Calculated properties

Formula & Symmetry & System & Method & Result \\
\hline
SrUO4 & R-3m & - & r²SCAN & highest phonon frequency 751 cm-1; highest longitudinal phonon frequency at gamma 751 cm-1; mean phonon frequency 321 cm-1; Debye temperature of the mean phonon frequency 616 K; widest phonon gap 10 cm-1; zero point energy 59.7 meV/atom \\
LiSrTa2O6(OH) & #40 & mobile holes (h⁺) & HSE06 with spin–orbit coupling & Seebeck coefficient at 900 K (doping 1e+18 per cm³) 822 μV/K; Seebeck coefficient at 900 K (doping 1e+19 per cm³) 624 μV/K; Seebeck coefficient at 900 K (doping 1e+20 per cm³) 427 μV/K; Seebeck coefficient at 900 K (doping 1e+21 per cm³) 237 μV/K \\